Calculated properties

OsOBrCl (space group C2/c) was studied in TM (remark: doubtful: it includes the strain energy of another functional's geometry), where its energy of mixing ΔE_mix (reference states: OsOCl2 and OsOBr2, both in space group Immm) equals 1.710 meV/atom.